Calculations on a neutral S vacancy (site 1 of 2) in HgZn4S2Te3 (R3m) (40-atom cell) with LDA yield a net spin magnetic moment per cell of 0.000 Bohr magnetons and a maximum local spin moment of 0.000 Bohr magnetons.

With HSE06, we obtain for substitutional Pt on the Ni site in FeNiAs (P-62m, no. 189) (sublattice concentration 1/9) (remark: not the ground state) an electronic density of states near the Fermi level (within about 0.4 eV) of 0.254 states/eV per atom, a spin polarization near EF of 25.65 %, a net spin magnetic moment per cell of 27.03 Bohr magnetons and a maximum local spin moment of 3.153 Bohr magnetons.

With LDA, we obtain for the (100) surface plane of Mn2Hg5 (P4/mbm, no. 127) (film 4.9 angstroms in thickness) (remark: doubtful) a spin polarization near EF of -52.08 %.

Calculations on a sheet of ZrSHBr with HSE06 yield a calculated maximum gap around the Fermi energy of 3.006 eV and a calculated electronic gap between occupied and empty levels of 3.006 eV.

Calculations on the (001) surface of V2Ru2Ga (Cmcm) (8.3 Å film) with HSE06 yield an electronic density of states near the Fermi level (within about 0.2 eV) of 0.473 states/eV per atom.

Calculations on the (001) surface plane of theta-CuGa2 (P4/mmm, no. 123) (film 17.3 angstroms in thickness) with LDA yield an electronic density of states near the Fermi level (within about 0.2 eV) of 0.368 states/eV per atom.

Calculations on a neutral P-site vacancy (4-fold site) in Na3Ca3InP4 (P6_3mc, no. 186) (calculated in a cell of 44 atoms) with r2SCAN yield a mean outward NN displacement Δr around the defect of -0.108 Å and a largest displacement of a host atom of 0.695 Å.

Calculations on a neutral Nb vacancy (next to 5 Ge and 5 Pt) in NbPtGe (P21/m) (36-atom cell) with MS0 yield an electronic density of states near the Fermi level (within about 0.4 eV) of 0.492 states/eV per atom.

With r2SCAN+SOC, we obtain for the (001) surface plane of ScGe2 (Cmcm, no. 63) (film 9.4 angstroms in thickness) (remark: doubtful: it includes the strain energy of another functional's geometry) a surface energy γ of 1.2 J/m2.

Calculations on the (110) surface plane of Fe2Ir5Ni2 (C2/m, no. 12) (film 10.6 angstroms in thickness) with PBEsol (remark: not the ground state) yield a surface energy γ of 3.1 J/m2.

Calculations on the (10-10) surface plane of Cd3SSeTe (P6_3mc, no. 186) (film 3.8 angstroms in thickness) with HSE06 yield a surface energy γ of 0.2 J/m2.

With r2SCAN, we obtain for a neutral Sc-site vacancy in LaScPd6 (P4/mmm, no. 123) (supercell size: 32 atoms, reference: pure elements) a formation energy E_f of 5.1 eV.

Calculations on the (101) surface plane of K2SCl4Br2 (I4/m, no. 87) (film 22.7 angstroms in thickness) with HSE06 yield a calculated Eg of 2.6 eV.

Calculations on the (010) surface plane of WInO4 (Cmmm, no. 65) (film 3.5 angstroms in thickness) with HSE06 (remark: doubtful: it includes the strain energy of another functional's geometry) yield a surface energy γ of 0.8 J/m2.

With rev-vdW-DF2, we obtain for a neutral Hf vacancy (next to 6 Hf, 2 Ir and 6 Zn) in Hf4IrZn3 (Pmmm) (32-atom cell, from the pure elements) (remark: doubtful: it includes the strain energy of another functional's geometry) a formation energy E_f of 1.5 eV.

Calculations on neutral antisite Sb on the In sublattice (site 3 of 8) in In8P6AsSb (Pm, no. 6) (supercell size: 32 atoms, reference: pure elements) with PBEsol yield a formation energy E_f of 1.6 eV.

Calculations on the (10-10) surface of MoNiAs (P-62m) (10.3 Å film) with r2SCAN+rVV10 yield a calculated Eg of 0.0 eV.

Calculations on substitutional Co on the Si site in ZnSiO3 (Ibam, no. 72) (sublattice concentration 1/8) with AM05 yield a net spin magnetic moment per cell of 5 Bohr magnetons and a maximum local spin moment of 3.022 Bohr magnetons.

With MACE-MPA-0 (machine-learned potential), we obtain for neutral antisite Sn on the Pd sublattice (site 2 of 3) in Sr2Pd4Sn3As (P-4m2, no. 115) (supercell size: 30 atoms, reference: pure elements) a formation energy E_f of 0.9 eV.

Calculations on Ca2SiGeO6 (Fm-3m) with PBEsol yield an effective mass of electrons of 0.30 m_e.

With BEEF-vdW, we obtain for the (110) surface plane of Hf2ZrN (Pnna, no. 52) (film 9.4 angstroms in thickness) a work function Φ of 3.5 eV.

Calculations on W substituting for Zr (site 1 of 2) in Hf4Zr3Ti (Pmn21) (1 in 12) with r2SCAN yield an electronic density of states near the Fermi level (within about 0.4 eV) of 0.978 states/eV per atom.

With HSE06, we obtain for neutral antisite Au on the Sc sublattice (next to 8 Au) in Sc4PtAu3 (Pmmm, no. 47) (calculated in a cell of 32 atoms) an electronic density of states near the Fermi level (within about 0.4 eV) of 0.455 states/eV per atom.

Calculations on CsLiTlBi (R3m, no. 160) with r2SCAN+SOC (remark: doubtful: it includes the strain energy of another functional's geometry) yield a formation energy from the elements of -0.5 eV/atom.

With r2SCAN+SOC, we obtain for substitutional Al on the Ga site in YCoGa (P31m, no. 157) (sublattice concentration 1/9) (remark: doubtful: it includes the strain energy of another functional's geometry) a ΔE_sub of -0.1 eV.

With PBEsol, we obtain for substitutional Cd on the Mg site in MgPtPdAu (Pmmm, no. 47) (sublattice concentration 1/8) an electronic density of states near the Fermi level (within about 0.4 eV) of 0.606 states/eV per atom.

With r2SCAN, we obtain for the (100) surface plane of Hg3STe2 (Imm2, no. 44) (film 6.7 angstroms in thickness) an electron affinity of 4.3 eV.

With TM, we obtain for substitutional N on the O site (next to 1 Ti and 2 W) in HfWTi2O8 (P-4m2, no. 115) (x_N = 6.25%) (remark: doubtful: the cells may differ in a second way, such as a distortion that only some of them made, so their differences needn't come from the stated change) an electronic density of states near the Fermi level (within about 0.4 eV) of 0.236 states/eV per atom.

With MACE-MPA-0 (machine-learned potential), we obtain for a neutral O-site vacancy in rhombohedral double perovskite Ba2BiTaO6 (supercell size: 40 atoms, reference: pure elements) a formation energy E_f of 4.5 eV.

With SevenNet-0 (machine-learned potential), we obtain for substitutional In on the Zn site in ordered Hg0.75Zn0.25Te (R3m, no. 160) (sublattice concentration 1/4) a ΔE_sub of 0.1 eV.

With r2SCAN+D3(BJ), we obtain for Ag2Zn2TeO6 (C2/m, no. 12) a hole effective mass (harmonic mean over directions) of 1.529 m_e.

Calculations on a neutral Ti vacancy (site 1 of 2) in ZrTi4Se10 (P-3m1) (45-atom cell) with r2SCAN+D3(BJ) yield a mean outward NN displacement Δr around the defect of -0.099 Å and a largest displacement of a host atom of 0.163 Å.